[HSE06 (relaxed in HSE06)] an O vacancy holding one H in amorphous In-Ga oxide (In:Ga = 1:1) (remark: a learned potential made the glass; not checked against measurements): spread (1σ) over sites in the reaction energy per H of H₂ gas filling the vacancy, with charge 0 empty and +1 filled and the Fermi energy at the CBM = 0.42 eV, spread (1σ) over sites in the reaction energy per H of H₂ gas filling the vacancy, with charge +2 empty and +1 filled and the Fermi energy at the CBM = 0.49 eV
[ωB97M-V//r2SCAN+rVV10] Al(NEt2)3 adsorbed on hydroxylated α-Al2O3(0001), with 15.3 bridging OH per nm², coverage 0.73 per nm², intact (remark: not checked against measurements; counts from the monomer, though the vapour can be largely dimers; a bond of the surface opens): adsorption energy (negative if bound) = -1.83 eV
[transition-state theory on rev-vdW-DF2//r2SCAN+rVV10] a-MoO₃ surface (4.1 OH nm⁻²) representing the native oxide of molybdenum, (cyclopentadienyl)tris(dimethylamido)hafnium adsorbed, 1.46 nm² cell (remark: not checked against measurements; an electron probably moves on adsorption; one patch of a glass that a learned potential made): Arrhenius activation energy of molecular desorption at 250 °C = 0.97 eV, base-10 logarithm of the rate constant for desorption of the intact molecule in s⁻¹ at 150 °C = 9.2, base-10 logarithm of the rate constant for desorption of the intact molecule in s⁻¹ at 250 °C = 11.5, base-10 logarithm of the rate constant for desorption of the intact molecule in s⁻¹ at 350 °C = 12.9
[r2SCAN on PBEsol geometries] cubic NiSi₂ (Fm3̄m, cubic), Si lattice sites left vacant at random, 5.8 per 100 lattice sites, or 9% of the Si sites: g(E_F), electronic density of states per atom at the Fermi level = 0.22 states/(eV atom)